Within a mean-field microkinetic model on rev-vdW-DF2 (worse than guessing on published processes), thermal ALD of TaN on N-terminated ε-TaN(10-11) from Ta(N(CH3)2)5, then (CH3)2NNH2 (doses: 10 Pa for 2 s then 100 Pa for 10 s, with 5 s purges) (remark: this model missed its lab check; the model lacks some of a nitride's states, so a lack of growth may be false; the model has no sink for the precursor's carbon, so any that stays limits growth; no growth of TaN, with solid C favoured; that may be false, as this functional puts deposition too far uphill) is found to have a net N deposition per ALD cycle at 200 °C of 0.00 atoms/nm², a net Ta deposition per ALD cycle at 200 °C of 0.00 atoms/nm², a net N deposition per ALD cycle at 300 °C of 0.00 atoms/nm², a net Ta deposition per ALD cycle at 300 °C of 0.00 atoms/nm², a net N deposition per ALD cycle at 400 °C of 0.00 atoms/nm² and a net Ta deposition per ALD cycle at 400 °C of 0.00 atoms/nm².